Relaxed structures from a DFT study of interstitial H near the interface of amorphous Al2O3 on amorphous Si3N4

They can include metastable forms and reference structures, such as a clean host or a free molecule. Learned potentials proposed many of the starting structures, and made any amorphous part.

A periodic cell (Al104HN144O156Si108, charge +1), relaxed in HSE06:
513
Lattice="11 11 0 -11 11 0 0 0 22.616" pbc="T T T"
Si 0.865 6.206 0.138
Si 0.883 17.186 0.141
O 0.103 4.745 0.226
Si -5.177 12.124 0.225
Si 5.848 12.137 0.221
N -4.432 13.682 0.232
N 6.63 13.676 0.212
O 0.104 15.734 0.233
N 4.517 4.861 0.271
N 4.535 15.835 0.265
N -0.245 1.917 0.41
N 0.109 10.238 0.442
N -0.277 12.923 0.418
O 0.004 7.529 0.5
O 0.035 18.518 0.508
N 0.161 21.232 0.453
Si -0.878 8.892 0.71
Al 1.994 9.898 0.742
Si -4.999 15.234 0.736
Si 6.01 15.194 0.749
Si -0.84 19.88 0.721
N 2.274 3.24 0.785
Al -8.965 9.905 0.779
N 2.287 14.215 0.776
Al -2.214 2.363 0.957
Si -7.866 12.763 1.022
Al -2.194 13.365 0.976
O -2.474 11.581 1.108
O 8.64 11.555 1.106
Si 3.175 12.736 1.066
N 2.183 6.043 1.179
N 2.206 17.019 1.174
Si 3.141 4.641 1.274
N 1.966 11.613 1.317
Si 3.158 15.601 1.274
Si 3.291 7.33 1.401
N -4.137 9.143 1.387
N 6.92 9.137 1.381
N -9.004 11.623 1.423
Si 3.322 18.292 1.396
Si 0.301 0.654 1.518
Si 0.305 11.655 1.514
N -2.206 6.021 1.653
N -2.242 17.042 1.675
N -5.032 11.552 1.831
N 6.102 11.589 1.804
N -8.478 8.669 2.024
N 2.467 8.686 2.017
Si -3.557 10.707 1.998
Si 7.522 10.702 1.982
N -4.557 4.647 2.332
N -1.517 8.99 2.256
N -4.583 15.65 2.337
N -1.468 19.969 2.275
N -6.294 6.967 2.377
N 4.681 7.012 2.375
H -6.029 13.403 2.389
Si -5.117 8.293 2.531
Si 5.839 8.366 2.507
N 4.041 12.865 2.543
Si -2.311 7.464 2.619
N -6.923 12.94 2.568
Si -2.381 18.504 2.621
N -2.158 3.156 2.678
Si -2.844 4.736 2.656
N -2.177 14.16 2.686
Si -2.86 15.739 2.672
N 3.686 4.5 2.968
Si 4.914 11.408 3.03
N 3.682 15.469 2.964
N -0.049 0.297 3.148
N 4.808 9.607 3.09
Si -6.178 11.27 3.131
N -0.095 11.327 3.141
Si 5.111 5.494 3.169
N -6.127 9.493 3.223
Si 5.108 16.429 3.161
N -3.878 7.431 3.33
N 7.053 7.494 3.335
Si -7.782 9.21 3.482
Si 3.168 9.309 3.453
Si -1.322 10.136 3.579
Si 9.71 10.116 3.594
N -2.934 10.786 3.632
N 8.11 10.782 3.632
Si 3.362 13.926 3.714
Si -7.673 14.021 3.785
N -8.03 10.947 3.871
N 2.819 10.96 3.897
N 1.696 2.493 3.966
N -1.457 7.206 4.027
Si -9.616 11.81 4.016
N 1.672 13.518 3.968
N 0.38 4.908 4.127
Si 1.312 11.848 4.062
N 0.342 15.953 4.141
N -1.633 18.199 4.095
Si -2.135 3.106 4.434
N -2.56 4.97 4.439
Si -2.142 14.108 4.444
N 5.618 11.716 4.541
N -5.392 11.751 4.549
N -2.585 15.952 4.455
Si -0.825 5.813 4.689
Si -3.76 6.409 4.711
Si -0.882 16.828 4.71
Si -3.739 17.462 4.702
N -5.301 5.627 4.784
N -5.294 16.661 4.785
Si 0.704 3.557 4.99
Si -3.785 11.447 4.982
Si 7.225 11.445 4.967
Si 0.701 14.587 4.976
N -8.254 8.788 5.117
N 2.753 8.806 5.111
N -0.977 9.512 5.152
N -0.943 20.489 5.156
N -3.321 13.196 5.297
N 7.686 13.196 5.286
N 4.018 13.787 5.341
N -6.973 13.823 5.362
N -0.764 2.791 5.497
N -0.768 13.8 5.495
Si -1.65 7.967 5.565
Si -8.222 10.48 5.601
Si 2.707 10.503 5.59
N -9.783 11.197 5.626
Si -1.701 18.995 5.645
N 1.152 11.25 5.687
Si -6.093 12.421 5.913
Si 4.891 12.388 5.89
N -3.35 7.474 5.974
N -3.399 18.483 6.018
N -0.734 6.679 6.208
N -0.758 17.693 6.223
N -3.799 10.311 6.339
N 7.224 10.319 6.334
Si -0.088 21.41 6.332
Si 5.21 5.548 6.416
Si -0.134 10.421 6.355
Si 5.196 16.518 6.414
N 1.502 3.72 6.517
Si 2.953 7.843 6.481
N 1.492 14.73 6.513
Si 2.946 18.818 6.485
N -7.163 11.299 6.623
N 3.81 11.283 6.612
Si 3.172 3.462 6.72
N -6.375 7.231 6.706
N 4.631 7.253 6.72
Si 3.161 14.435 6.69
Si -3.809 13.921 6.816
Si 7.181 13.902 6.806
N -1.268 11.512 7.046
N 9.777 11.503 7.027
N 3.784 15.949 7.048
N 3.795 4.975 7.056
Si -3.805 8.664 7.072
Si 7.168 8.686 7.095
Si -0.957 2.169 7.172
N 1.849 6.74 7.238
N 6.048 12.639 7.171
N -4.941 12.657 7.188
Si -0.96 13.173 7.171
N 1.843 17.724 7.234
N -4.715 15.394 7.259
N 6.284 15.379 7.254
Si -2.641 10.697 7.545
Si 8.395 10.696 7.524
Si 0.17 6.51 7.578
N 8.81 8.989 7.63
N 0.446 9.424 7.617
Si 0.164 17.5 7.578
N 0.467 20.421 7.608
N -2.215 9.004 7.671
N -2.375 2.872 7.818
N -7.802 8.987 7.817
N 3.188 8.989 7.836
N -2.37 13.894 7.824
Si 0.878 3.927 8.143
N -7.493 13.533 8.131
N 3.493 13.522 8.121
Si 0.877 14.923 8.139
Si -6.436 7.996 8.228
Si 4.556 8.011 8.242
Si -7.463 11.841 8.227
Si 3.528 11.829 8.214
Si 2.937 16.83 8.244
Si 2.94 5.85 8.25
N 0.259 2.381 8.473
N -0.304 5.074 8.472
N -4.81 8.42 8.545
N 0.256 13.378 8.474
N -0.306 16.071 8.477
N 6.18 8.448 8.567
Si -0.839 8.863 8.617
Si -9.162 9.652 8.624
Si 1.824 9.652 8.63
Si -0.822 19.861 8.605
N -8.948 11.324 8.807
N 2.048 11.319 8.819
Si -4.73 12.126 8.829
Si 6.271 12.107 8.807
N -0.329 7.367 8.973
N 7.631 11.042 9.026
N -3.388 11.053 9.049
Si -4.959 15.079 9.033
Si 6.038 15.061 9.027
N -0.314 18.368 8.974
N 2.155 4.6 9.068
N 2.15 15.594 9.074
N 3.826 6.894 9.393
N -6.224 11.489 9.377
N 4.777 11.474 9.364
N 3.824 17.885 9.377
Si -2.709 3.243 9.477
Si -2.705 14.26 9.483
Si 3.268 3.434 9.601
N -3.497 4.809 9.581
N 6.704 13.545 9.558
N -4.295 13.566 9.571
Si 3.265 14.423 9.591
N -3.493 15.826 9.585
Si 1.19 1.535 9.679
Si 1.188 12.534 9.681
Si -0.415 6.032 9.955
N -1.082 9.798 9.969
N -6.33 15.319 10.005
N 4.669 15.308 9.998
Si -0.412 17.034 9.958
N -1.078 20.799 9.952
Si -4.802 8.44 10.283
Si 6.193 8.449 10.302
N 1.606 9.149 10.264
N 1.615 20.151 10.255
Si -2.614 10.333 10.433
Si 8.392 10.334 10.424
N 2.341 2.449 10.629
N 2.344 13.444 10.63
Al -7.924 8.119 10.691
Al 3.071 8.127 10.704
N -1.648 3.074 10.815
O -4.699 6.75 10.837
O 6.303 6.76 10.848
N -6.294 9.105 10.827
N -1.65 14.08 10.823
Si -3.335 5.739 10.9
O -1.783 6.174 10.925
N 4.704 9.112 10.856
Si -6.412 10.848 10.944
Si 4.589 10.858 10.939
Si -3.329 16.752 10.908
O -1.78 17.193 10.926
Si 0.304 21.045 10.945
N 0.28 0.833 10.972
Al 4.575 5.816 11.046
Si 0.301 10.05 10.955
N 0.275 11.838 10.977
Al 4.572 16.807 11.035
O 0.72 5.917 11.068
O 0.721 16.916 11.072
N -3.522 9.051 11.195
N 7.482 9.059 11.199
Si -1.154 1.603 11.561
Si -1.158 12.605 11.565
N -2.345 11.438 11.669
N 8.659 11.437 11.661
O 3.44 6.908 11.948
O -7.74 11.109 11.922
O 3.266 11.111 11.933
O 3.44 17.903 11.936
N -5.319 11.428 12.125
N 5.684 11.441 12.117
Al -8.346 12.759 12.31
Al 2.655 12.763 12.314
Al -1.767 4.012 12.413
O -3.335 4.979 12.438
O -0.013 9.585 12.425
Al -1.77 15.011 12.424
O -3.33 15.99 12.444
O -0.021 20.572 12.409
O 4.967 5.175 12.807
Al 0.942 5.804 12.768
O 4.962 16.178 12.805
Al 0.943 16.801 12.771
Al -3.641 11.309 12.89
Al 7.359 11.309 12.882
Al -3.696 8.466 12.974
Al 7.302 8.471 12.978
O -7.01 13.767 13.086
O 3.992 13.771 13.089
O -1.178 2.33 13.175
O -1.186 13.33 13.182
O -0.432 4.711 13.257
O -0.432 15.71 13.264
O 1.989 4.446 13.351
Al -6.248 10.234 13.396
Al 4.736 10.244 13.38
Al -5.654 12.751 13.431
Al 5.351 12.757 13.43
O 1.99 15.445 13.357
Al -6.695 7.249 13.469
O -4.832 7.243 13.471
O 6.164 7.248 13.479
Al 4.302 7.263 13.48
O 1.431 1.707 13.707
O 1.136 7.192 13.715
Al -1.066 9.726 13.715
O 1.43 12.709 13.711
O 1.137 18.19 13.715
Al -1.064 20.723 13.706
Al -4.507 5.495 13.817
O -2.124 8.272 13.806
Al -4.508 16.5 13.822
O -2.125 19.272 13.808
Al 0.629 3.365 13.911
Al 3.682 4.409 13.937
O -7.066 8.856 13.905
O 3.931 8.868 13.919
O -4.381 9.85 13.897
O 6.618 9.857 13.891
O -3.921 12.779 13.922
O 7.086 12.78 13.918
Al 0.631 14.366 13.919
Al 3.683 15.407 13.942
O 8.746 10.91 14.245
O -2.258 10.911 14.251
O -6.519 11.581 14.483
O 4.485 11.587 14.479
O 3.817 6.172 14.782
Al -2.201 12.715 14.836
Al 8.801 12.713 14.832
O 3.819 17.169 14.782
O 0.274 9.864 14.889
O 0.279 20.861 14.877
Al 0.88 8.2 15.022
Al -10.005 11.534 15.043
Al 0.994 11.536 15.048
Al 0.882 19.197 15.021
O -3.14 5.973 15.086
O -3.139 16.976 15.091
O -5.039 15.289 15.16
O 5.956 15.283 15.153
Al -2.186 7.425 15.402
Al -2.185 18.427 15.405
O -2.254 3.424 15.485
O -2.255 14.424 15.491
Al -3.533 10.265 15.558
Al 7.469 10.264 15.553
O -0.498 1.255 15.708
O 0.553 3.569 15.687
O 3.39 3.686 15.66
O -0.502 12.26 15.71
O 0.552 14.568 15.695
O 3.387 14.684 15.666
O -0.476 7.396 15.959
O -0.475 18.397 15.963
O -8.671 11.131 16.108
O 2.332 11.13 16.106
Al -3.536 4.572 16.181
Al 3.099 6.764 16.242
O 2.192 8.28 16.201
Al -6.748 11.263 16.2
Al 4.256 11.258 16.195
Al -3.53 15.577 16.188
Al 3.1 17.763 16.241
O 2.197 19.281 16.197
O -2.899 8.773 16.335
O 8.102 8.773 16.338
O 6.031 10.685 16.448
O -2.84 11.868 16.425
O 8.164 11.867 16.422
O -4.972 10.686 16.454
Al -6.048 14.469 16.5
Al 4.95 14.462 16.503
Al -0.936 3.577 16.641
O 1.751 5.683 16.596
O 1.749 16.685 16.595
Al 1.973 3.932 16.686
Al -0.937 14.571 16.65
Al 1.972 14.934 16.693
O -6.115 12.766 16.879
O 4.885 12.76 16.882
Al 0.165 6.292 17.182
Al 0.162 17.287 17.184
O -1.22 5.189 17.34
Al -8.678 9.72 17.261
Al 2.322 9.722 17.263
Al -4.384 12.307 17.289
Al 6.617 12.302 17.286
O -1.223 16.185 17.343
Al -1.095 11.81 17.355
Al 9.907 11.81 17.352
O -4.178 14.191 17.359
O 6.821 14.189 17.353
O -4.209 5.67 17.567
O -7.029 10.118 17.59
O 3.975 10.112 17.587
O -4.203 16.673 17.577
O 4.148 6.82 17.654
O 4.143 17.819 17.658
O -1.405 2.491 17.958
O -1.416 13.488 17.968
O -1.452 10.197 18.062
O 9.544 10.196 18.065
O -6.445 15.157 18.094
O 4.552 15.151 18.096
Al -5.16 6.967 18.231
Al 5.841 6.969 18.235
Al -2.804 8.958 18.221
Al 8.195 8.954 18.227
O 1.502 3.419 18.31
O -4.646 8.604 18.303
O 6.357 8.605 18.309
O 1.491 14.427 18.318
O 0.472 0.803 18.374
O 0.472 11.81 18.363
O 1.323 9.274 18.596
Al -5.586 10.104 18.617
Al 5.414 10.104 18.621
O 1.322 20.267 18.593
Al -4.69 15.318 18.744
Al 6.309 15.318 18.739
O 0.804 6.442 18.803
O -2.043 7.445 18.822
O -4.298 11.39 18.841
O 6.712 11.381 18.836
O 0.805 17.434 18.804
O -2.036 18.443 18.831
Al 3.647 6.235 19.295
Al -0.038 10.291 19.28
Al 3.648 17.23 19.3
Al -0.044 21.277 19.273
Al 1.473 1.915 19.417
Al -1.821 5.769 19.368
Al 1.469 12.914 19.419
Al -1.826 16.765 19.382
Al -1.792 3.154 19.513
Al -1.801 14.148 19.526
O -3.088 4.465 19.599
Al -6.991 14.38 19.645
O -3.094 15.462 19.614
O -7.737 12.798 19.693
O 3.258 12.8 19.701
Al 4.015 14.375 19.655
O -0.66 4.471 19.763
O -5.642 6.162 19.842
O 5.353 6.173 19.847
Al 1.259 7.83 19.849
O -0.668 15.466 19.774
Al 1.261 18.816 19.849
Al 1.093 4.815 19.91
Al 1.092 15.8 19.912
O 2.936 4.8 19.97
O 3.07 7.735 19.988
O 2.939 15.794 19.975
O 3.071 18.733 19.996
O -3.009 9.449 20.085
O 7.996 9.44 20.101
O -6.488 10.17 20.152
O 4.517 10.174 20.154
O -5.309 14.429 20.197
O 5.701 14.425 20.192
Al -3.108 11.286 20.296
Al 7.9 11.287 20.294
O -0.15 8.786 20.402
O -2.892 13.081 20.376
O 8.122 13.081 20.354
O -0.139 19.78 20.405
O 9.792 11.247 20.461
O -1.218 11.261 20.457
Al -1.8 8.18 20.599
Al -1.787 19.177 20.609
O -9.581 11.539 20.721
O 1.399 11.53 20.701
O 1.038 3.15 20.915
Al -7.674 11.352 20.944
O 1.029 14.138 20.919
Al 3.326 11.355 20.958
O -1.915 6.447 21.079
O -1.919 17.447 21.094
O 1.131 6.317 21.151
Al -6.896 8.709 21.171
Al 4.095 8.718 21.166
Al -3.792 14.394 21.227
Al 7.227 14.403 21.211
O 1.132 17.304 21.15
O -5.09 8.098 21.465
O 5.906 8.111 21.478
Al -0.059 0.504 21.699
Al -0.066 11.517 21.698
Al -5.666 6.331 21.835
Al 5.32 6.361 21.837
O -4.278 11.062 21.799
O 6.761 11.069 21.793
O -8.09 9.792 21.919
O 2.869 9.777 21.881
O -4.153 5.262 22.209
Al -3.95 9.237 22.183
Al 7.074 9.248 22.168
O -4.169 16.282 22.213
O -2.2 3.725 22.271
O -2.146 8.776 22.282
O -2.239 14.731 22.303
O -2.107 19.784 22.291
N -6.827 12.233 22.4
N 4.2 12.202 22.404
Al -2.273 5.477 22.515
O -7.081 7.44 22.476
O 3.902 7.458 22.479
Al -2.281 16.487 22.535
Si 0.774 3.264 22.561
Si 0.786 14.249 22.574
